Task: estimate the r2SCAN on r2SCAN+rVV10 geometries result for a C atom (bonded to 3 H and N; C-N 1.43 Å) of intact adsorbed Ta(NMe2)5 on bare m-HfO2(-111) surface (coverage 0.76 per nm²) (remark: partly dissociated, with a bond stretched by over 18%).
Answer: C Bader charge (ground state) 0.44 e, C Bader charge (core-hole state, incl. hole charge) -0.73 e and core-hole-induced increase in the adsorbate's Bader electron count (overestimates CT) 0.14

Q: What does r2SCAN on r2SCAN+rVV10 geometries give for a C atom (in a molecule with no bond to the surface; bonded to 2 H, C and Si) of intact adsorbed (3-aminopropyl)triethoxysilane on β-Si3N4(0001) surface with 6.0 NH2 and 6.0 NH groups per nm² (coverage 0.67 per nm²)?
A: The C Bader charge (ground state) is -0.73 e, the C Bader charge (core-hole state, incl. hole charge) is -1.40 e and the core-hole-induced increase in the adsorbate's Bader electron count (overestimates CT) is 0.07.